{"formula": "monoclinic Al6WTi", "sg": "C2/m", "case": "+3% uniaxial strain along [010]", "xc": "EAM (force field)", "remark": "doubtful: it relaxed to a cell whose proportions differ from the given one's by over 8%", "energy relative to the unstrained cell [meV/atom]": 1.939, "uniaxial stress, positive in tension [GPa]": 1.131}
{"formula": "trigonal Ta2Zn4O9", "sg": "P-3c1", "case": "+3% biaxial strain in the (10-10) plane", "xc": "SevenNet-l3i5+D3(BJ) (machine-learned potential)", "energy relative to the unstrained cell [meV/atom]": 13.12, "mean in-plane stress, positive in tension [GPa]": 6.154}
{"formula": "Sb2SSeI2", "sg": "Pmn21", "case": "-3% biaxial strain in the (001) plane", "xc": "PET-MAD-S 1.6+D3(BJ) (machine-learned potential)", "energy relative to the unstrained cell [meV/atom]": 7.273, "mean in-plane stress, positive in tension [GPa]": -1.268}
{"formula": "tetragonal Zr2BaPbO6", "sg": "P4/mmm", "case": "+2% uniaxial strain along [100]", "xc": "PET-MAD-S 1.6 (machine-learned potential)", "energy relative to the unstrained cell [meV/atom]": 4.703, "uniaxial stress, positive in tension [GPa]": 4.998}
{"formula": "trigonal Mg3SSeTe", "sg": "P3m1", "case": "+0.5% uniaxial strain along [11-20]", "xc": "CHGNet 0.3.0 (machine-learned potential)", "energy relative to the unstrained cell [meV/atom]": 0.044, "uniaxial stress, positive in tension [GPa]": 0.104}
{"formula": "Bi2Al4O9", "sg": "Pbam", "case": "+2% biaxial strain in the (001) plane", "xc": "PET-MAD-S 1.6 (machine-learned potential)", "energy relative to the unstrained cell [meV/atom]": 6.844, "mean in-plane stress, positive in tension [GPa]": 4.468}
{"formula": "MoW3S8", "sg": "Imm2", "case": "+1.6% biaxial strain in the (001) plane", "xc": "MACE-MPA-0+D3(BJ) (machine-learned potential)", "energy relative to the unstrained cell [meV/atom]": 4.825, "mean in-plane stress, positive in tension [GPa]": 2.612}
{"formula": "orthorhombic TaGaO4", "sg": "Cmc2_1", "case": "+2% biaxial strain in the (010) plane, other dimensions held", "xc": "PET-OMat-S (machine-learned potential)", "energy relative to the unstrained cell [meV/atom]": 8.511, "mean in-plane stress, positive in tension [GPa]": 4.950}